First-principles data

Calculations on Al<sub>2</sub>Pt (Fm-3m) (fluorite structure, (110)[1-10] shear, other stress components relaxed) with DFT (r2SCAN) (remark: past the peak, where the crystal may have given way; past the first instability in r2SCAN) yield a d(Al–Al) (most elongated Al–Al bond, shear strain γ = 43.8%) of 3.417 angstrom.